DFT results

Compound  System  Method  Remark  Result
Cr(110)/rock salt-structured BaO(110)  -  r²SCAN+rVV10  this method failed a lab check: a work of adhesion's change between two substrates  W_sep 1.67 J/m2; work of adhesion (capped at twice the metal surface energy) 1.67 J/m2; contact angle 118 deg
HfSiS(001) on Sb2TeSe2(0001)  -  r²SCAN+rVV10  -  shortest interatomic distance across the interface 3.65 Å
Pt(001)/rutile-structured RuO2(110)  -  r²SCAN+rVV10  -  W_sep 2.01 J/m2; work of adhesion (capped at twice the metal surface energy) 2.01 J/m2; contact angle 101 deg; metal–substrate distance 1.55 Å
Mg substituting for Ge or Si at the interface of Ge grown on Si0.25Ge0.75(001)  1.59×10¹⁴/cm²  r2SCAN meta-GGA  the alloy is an ordered stand-in  ΔE (substituting for Ge in bulk Si0.25Ge0.75, relative to the main interface site) 0.22 eV; ΔE (substituting for Si in bulk Si0.25Ge0.75, relative to the main interface site) 0.21 eV; E(Si site, 6th atomic layer of Si0.25Ge0.75) − E(main interface site) 0.21 eV; relative energy ΔE at the substitutional Si site in the third atomic layer of Si0.25Ge0.75 (main interface site taken as zero) 0.21 eV; energy for Si-site substitution in the second Si0.25Ge0.75 atomic layer with respect to the main interfacial site 0.19 eV; energy with respect to the main interfacial site when replacing germanium in the first atomic layer of Si0.25Ge0.75 0.18 eV
WSeTe on PtSeTe  -  r²SCAN+rVV10 with HSE06 band edges  this method failed a lab check: barrier for holes  valence band offset of PtSeTe with respect to WSeTe -0.070 eV
YScO3/Ba0.5Pb0.5Ti0.5Ge0.5O3, coherently strained to (001)-oriented Ba0.5Pb0.5Ti0.5Ge0.5O3  -  a dielectric-dependent hybrid + SOC  this method failed a lab check: barrier for electrons  conduction band offset of Ba0.5Pb0.5Ti0.5Ge0.5O3 with respect to YScO3 -2.660 eV
t-HfO2(001)/Ca2V2O7(101)  -  r²SCAN+rVV10 with HSE06 band edges  -  valence band offset of HfO2 with respect to Ca2V2O7 0.21 eV; conduction band offset of HfO2 with respect to Ca2V2O7 2.01 eV
film of Y3Si5 on ZnTe(001)  -  r²SCAN with HSE06 band edges  this method failed a lab check: a barrier's change between two contacts on one III–V crystal; this method failed a lab check: a barrier's change between two nitrides or other such compounds on Si or Ge  electron injection barrier 0.76 eV; hole injection barrier 1.20 eV
PrNbO4(22-1) on MgGeO3(11-1)  -  r²SCAN+rVV10  -  W_sep 1.39 J/m2; shortest interatomic distance across the interface 1.93 Å; dipole potential step across the interface 0.90 eV
Pm-3m CoAl(110) on I-42d CuGaS2(101)  -  r²SCAN+rVV10 with HSE06 band edges  this method failed a lab check: a barrier's change between two metals on one substrate  electron injection barrier 1.08 eV; hole injection barrier 1.10 eV
SrGa4(112) on Li3NbO4(110)  -  r²SCAN+rVV10  this method failed a lab check: work of separation  W_sep 0.70 J/m2
Ag(110)–MoSi2N4 monolayer interface  -  r²SCAN+rVV10  -  ideal work of separation (unrelaxed) 0.427 J/m2; interlayer spacing at the contact 2.884 Å; WF of the contact 4.198 eV; change in vacuum level upon adsorption of the 2D material -0.635 eV
Tb(0001)/WSe2(0001) stack  -  r²SCAN+rVV10 with HSE06 band edges  this method failed a lab check: a barrier's change between two metals on one substrate; 4f levels left out  electron injection barrier 0.46 eV; hole injection barrier 0.96 eV
film of Er3Si5 on Si(110), with segregated Ba  -  r2SCAN meta-GGA  -  specific interfacial energy 0.24 J/m2
NiGe(010)/Ge(001) interface with interstitial F  1.55×10¹⁴/cm²  r2SCAN meta-GGA  another sort of site lies lower; a lone dopant may differ; an idealized interface; this method failed its lab check  ΔE (interstitial in Ge bulk minus main interface site) 0.83 eV; interfacial interstitial energy relative to the main interface site 0.00 eV; energy with respect to the main interfacial site when replacing germanium in the first atomic layer of NiGe -0.82 eV; relative energy of an interstitial in the bulk of NiGe (main interface site as zero) 2.07 eV; ΔE (substituting for Ni in bulk NiGe, relative to the main interface site) 1.29 eV
P-6m2 WN(10-10) on Fm-3m Fe3Al(100)  -  r²SCAN+rVV10  -  W_sep 3.52 J/m2; shortest interatomic distance across the interface 2.10 Å; junction contact potential 0.99 eV